r²SCAN+rVV10 run on am-InGaZnO4 with a surface OH concentration of 6.9 per nm², surface In atom (bonded to 5 O; 3.8 Å below the adsorbate-free surface's top heavy atom) beside the adsorbed product of the step O-H* + O-AlMeCl* → (O)2AlCl* + CH4 (earlier: AlMe2Cl monomer binds at O-H and loses Me as CH4), coverage 0.86 × 10¹⁴ cm⁻² (remark: one small patch, and a learned potential made the glass; the surface is metastable, as it has a lower form; the product may have lower forms) finished: d_min(In–O) = 2.08 Å, largest bonded In–O distance = 2.28 Å